Calculated properties

Compound & Space group & System & Theory & Remark & Result \\
\hline
potassium cadmium bromide K4CdBr6 & R-3c, #167 & - & LDA & - & calculated largest gap near EF 3.116 eV; calculated energy of the lowest unoccupied state relative to the highest occupied state 3.116 eV \\
BeCu2SiS4 & I-42m, #121 & Te_S, substituted fraction x = 1/20 & HSE & - & calculated largest gap near EF 2.489 eV; calculated energy of the lowest unoccupied state relative to the highest occupied state 2.489 eV \\
InGa3Al2N6 & Pmm2 & - & HSE & - & calculated largest gap near EF 2.675 eV; calculated energy of the lowest unoccupied state relative to the highest occupied state 2.675 eV \\
SrO6Br2 & Cc & - & r²SCAN & - & calculated largest gap near EF 4.779 eV; calculated energy of the lowest unoccupied state relative to the highest occupied state 4.779 eV \\
calcium zinc oxide Ca5ZnO6 & C2/m, #12 & Hg_Zn, substituted fraction x = 1/4 & HSE & - & calculated largest gap near EF 4.148 eV; calculated energy of the lowest unoccupied state relative to the highest occupied state 4.148 eV \\
Mg2Cd4SSe5 & Pm, #6 & Sb_Se (site 1 of 5), substituted fraction x = 1/10 & HSE & - & calculated largest gap near EF 0.879 eV; calculated energy of the lowest unoccupied state relative to the highest occupied state 0.000 eV; total spin moment per cell 1 μ_B; highest spin magnetic moment among all atomic sites 0.458 μ_B \\
GeSi6 & R-3m, #166 & Cu_i^0, calculated in a cell of 42 atoms & TASK & - & calculated largest gap near EF 0.376 eV; calculated energy of the lowest unoccupied state relative to the highest occupied state 0.000 eV \\
Cd6Se5Te & Pm & As substituting for Se (site 3 of 5), 1 in 10 & HSE03 & doubtful & calculated largest gap near EF 0.625 eV; total spin moment per cell 0.000 μ_B; highest spin magnetic moment among all atomic sites 0.000 μ_B \\